Calculated properties

Nb1 Ni4 (Imma)
functional: HSE
calculated band gap: 0.0 eV

(11-20)-oriented C1 Mo2 Ta1 surface (P63/mmc), 7.5 Å film
functional: HSE
calculated band gap: 0.0 eV

(001)-oriented Ga6 Mn5 surface (Immm), 11.8 Å film
functional: HSE12
calculated band gap: 0.0 eV

Mg4 S1 Se4 Zn1 (P1)
functional: HSE
calculated band gap: 3.5 eV

(11-20)-oriented Ba1 Cu2 Mg1 surface (R-3m), 4.5 Å film
functional: GGA-PBEsol
calculated band gap: 0.0 eV

(10-10)-oriented Ge1 Mn1 Sc1 surface (P-62m), 11.3 Å film
functional: HSE
calculated band gap: 0.0 eV

(101)-oriented Al5 Au1 Ru4 surface (P4/mmm), 8.9 Å film
functional: r2SCAN+rVV10
calculated band gap: 0.0 eV

(001)-oriented Cu4 Y1 surface (I4/mmm), 4.4 Å film
functional: HSE
calculated band gap: 0.0 eV

RuNi2Cu2 (R-3m), (0001) surface, 10.2 Å film
functional: vdW-DF3-opt1
calculated band gap: 0.0 eV

Bi4 La3 Lu1 O4 S8 (I4mm)
functional: HSE06+D3(BJ)
calculated band gap: 1.3 eV

ScHfTaO6 (P42nm), (100) surface, 4.8 Å film
functional: HSEsol
calculated band gap: 5.6 eV

AgCd2GaO4 (I-42m), (100) surface, 12.8 Å film
functional: GGA-PBEsol
calculated band gap: 0.1 eV